At the DFT (r2SCAN) level, dilute-limit Ti incorporation in Ta5NbC6 (C2/m) shows a solution enthalpy ΔH_sol of titanium of -2.43 eV, a solution enthalpy ΔH_sol of Ti at the solid solubility limit of -0.03 eV and a misfit volume of Ti of -2.0 Å3.
At the DFT (r2SCAN) level, a dilute Ti solute in V9Fe3Ga4 (Pm) shows a solution enthalpy ΔH_sol of titanium of -0.39 eV, a solution enthalpy ΔH_sol of Ti at the solid solubility limit of 0.36 eV and a misfit volume of Ti of 3.2 Å3.
According to DFT (r2SCAN), dilute-limit Ti incorporation in Nb2Mo2C3 (C2/m) has a solution enthalpy ΔH_sol of titanium of -1.96 eV, a solution enthalpy ΔH_sol of Ti at the solid solubility limit of 0.09 eV and a misfit volume of Ti of -2.1 Å3.
At the DFT (r2SCAN) level, a dilute Ti solute in V8C7 (P4332) shows a solution enthalpy ΔH_sol of titanium of -2.02 eV, a solution enthalpy ΔH_sol of Ti at the solid solubility limit of -0.06 eV and a misfit volume of Ti of 2.2 Å3.
According to DFT (r2SCAN), dilute-limit Ti incorporation in CoIr3 (I4/mmm) has a solution enthalpy ΔH_sol of titanium of -2.63 eV, a solution enthalpy ΔH_sol of Ti at the solid solubility limit of 0.65 eV and a misfit volume of Ti of 3.4 Å3.